DFT results

Q: What does r2SCAN give for GB self-diffusion in fcc-Au along the Σ9(114)[1-10] STGB (remark: this method missed its lab check)?
A: The Em of the Au vacancy along [1-10] is 0.18 eV, the Em of the Au vacancy along [22-1] is 0.34 eV and the Au self-interstitial migration energy along [1-10] is 0.04 eV.